DFT results

Within r²SCAN, an In atom (bonded to 6 O; 2.76 Å from the defect) at interstitial H (charge -1; as a hydroxyl; nearest metals In at 2.5 Å, Ga at 2.6 Å, Ga at 2.7 Å, In at 2.8 Å and Ga at 2.9 Å) in InGaZnO4 (amorphous) (remark: such values missed their lab check, which had only other elements; a learned potential made the glass; metals trap two of the electrons, and in HSE06 such forms are almost never as stable as charge +1) is found to have a quadrupole coupling C_Q of ¹¹⁵In of -79 MHz and a field-gradient asymmetry η of 0.48.